Compound  Symmetry  System  Method  Remark  ω$_{max}$(Γ) [cm^-1]
Mg$_{6}$Zn$_{2}$N  #225  -  PET-OMat-S (machine-learned potential)  without LO-TO splitting  472
Ni2Ge  P63/mmc  +2% biaxial strain in the (0001) plane  HSE06  without LO-TO splitting  275